{"compound": "Tl3Pb2PaS6", "space_group": "No. 12", "method": "r2SCAN+rVV10 shifted to the HSE06 gap", "theoretical blueshift of the absorption onset from the bandgap [eV]": 0.34, "direct absorption onset at α = 10 μm⁻¹ [eV]": 3.29, "direct-transition absorption coefficient α(589 nm) [per μm]": 0.00, "maximum theoretical PV efficiency for a 0.5-micrometer-thick absorber (direct absorption only) [%]": 6.4}
{"compound": "KMgNpCl6", "space_group": "No. 163", "method": "r2SCAN+U", "width of the fully spin-polarized energy window below the VBM [eV]": 2.18, "opposite-spin CBM relative to the overall CBM [eV]": 0.85}